## CaAs₂ (C2/m)
DFT (r2SCAN) results
density: 4.320 g/cm³
mean nearest-neighbour distance: 2.698 Å
unit-cell parameter a: 10.78 Å
b lattice parameter: 3.747 Å
lattice constant c: 7.230 Å
conventional unit cell angle β: 91.63 °

## AgBPbO₄ (I-4)
DFT (r2SCAN) results
density: 6.633 g/cm³
mean nearest-neighbour distance: 1.682 Å
unit-cell parameter a: 5.270 Å
lattice constant c: 7.030 Å
average nearest-neighbor distance at the 4-coordinate Pb site: 2.105 Å

## Ga₄SnBi₂Se (I-42m)
DFT (r2SCAN) results
density: 6.303 g/cm³
mean nearest-neighbour distance: 2.641 Å
unit-cell parameter a: 6.175 Å
lattice constant c: 12.36 Å
average nearest-neighbor distance at the 4-coordinate Bi site: 2.722 Å

## HfTa5Sn2 (P-4m2)
DFT (r2SCAN) results
density: 14.44 g/cm³
mean nearest-neighbour distance: 2.736 Å
unit-cell parameter a: 5.339 Å
lattice constant c: 5.329 Å
average distance from Hf to its 14 nearest neighbors: 3.107 Å
average distance from Ta to its 14 nearest neighbors: 3.099 Å

## LaFeGa5 (P4/mmm)
DFT (r2SCAN) results
remark: not the ground state; doubtful
density: 6.916 g/cm³
mean nearest-neighbour distance: 2.651 Å
unit-cell parameter a: 4.310 Å
lattice constant c: 7.023 Å
average nearest-neighbor distance at the 12-coordinate La site: 3.098 Å

## Rb₂TaMnF₆ (Fm-3m)
hybrid DFT (HSE06) results
density: 5.351 g/cm³
mean nearest-neighbour distance: 2.314 Å
unit-cell parameter a: 8.646 Å
average nearest-neighbor distance at the 6-coordinate Ta site: 2.205 Å

## Ba₂LaPt₃Sn₃ (R32)
DFT (r2SCAN) results
density: 8.924 g/cm³
mean nearest-neighbour distance: 2.939 Å
unit-cell parameter a: 8.068 Å
lattice constant c: 13.42 Å
average distance from Ba to its 12 nearest neighbors: 3.500 Å
average distance from La to its 12 nearest neighbors: 3.492 Å

## Sr₂Pd₃In (R-3m)
DFT (r2SCAN) results
density: 7.688 g/cm³
mean nearest-neighbour distance: 2.915 Å
unit-cell parameter a: 5.891 Å
lattice constant c: 13.14 Å
average nearest-neighbor distance at the 16-coordinate Sr site: 3.390 Å